DFT results

compound & space group & system & method & remark & result \\
\hline
AlGaO3 (100) & Pmn21 & thickness t = 9.2 Å & GGA-PBEsol & doubtful: the cells may differ in a second way, such as a distortion that only some of them made, so their differences needn't come from the stated change & VBM depth below vacuum 6.91 eV \\
YInN2 & I41/amd & (001) surface, 11.6 Å film & GGA-PBE & doubtful: it includes the strain energy of another functional's geometry & surface formation energy 0.86 J m⁻² \\